* monoclinic TiVSi4 in P21/m, #11, (010) facet, d_slab = 5.3 Å: DFT-LDA (remark: doubtful: it includes the strain energy of another functional's geometry) surface energy 1.99 J/m²
* RuNiSi2 in P21, (001) surface, 9.1 Å film: GGA-PBEsol surface energy 2.13 J/m²